monoclinic FeAsO₄ [P2₁/c, No. 14] by r2SCAN+U shifted to the HSE06 gap -> threshold energy for direct absorption of 1 per micrometer 4.19 eV, computed energy difference ΔE (absorption onset minus band gap) 0.08 eV, threshold energy for direct absorption of 10 per micrometer 4.40 eV, direct-transition absorption coefficient α(589 nm) 0.00 per μm, ideal solar conversion efficiency of a 0.5 micron thick PV cell without phonon-assisted absorption 0.0 %
C18H14N4O2 [P-1] by r2SCAN+rVV10 shifted to the HSE06 gap -> threshold energy for direct absorption of 1 per micrometer 3.90 eV, computed energy difference ΔE (absorption onset minus band gap) 0.07 eV, threshold energy for direct absorption of 10 per micrometer 3.97 eV, direct-transition absorption coefficient α(589 nm) 0.00 per μm, ideal solar conversion efficiency of a 0.5 micron thick PV cell without phonon-assisted absorption 0.1 %
orthorhombic Rb₂MoO₂F₄ [Ama2, No. 40] by r2SCAN shifted to the HSE06 gap -> threshold energy for direct absorption of 1 per micrometer 5.24 eV, computed energy difference ΔE (absorption onset minus band gap) 0.12 eV, threshold energy for direct absorption of 10 per micrometer 6.12 eV, direct-transition absorption coefficient α(589 nm) 0.00 per μm, ideal solar conversion efficiency of a 0.5 micron thick PV cell without phonon-assisted absorption 0.0 %
orthorhombic Na₂BaOS [Cmcm, No. 63] by r2SCAN shifted to the HSE06 gap -> threshold energy for direct absorption of 1 per micrometer 3.74 eV, computed energy difference ΔE (absorption onset minus band gap) 0.10 eV, threshold energy for direct absorption of 10 per micrometer 4.69 eV, direct-transition absorption coefficient α(589 nm) 0.00 per μm, ideal solar conversion efficiency of a 0.5 micron thick PV cell without phonon-assisted absorption 0.4 %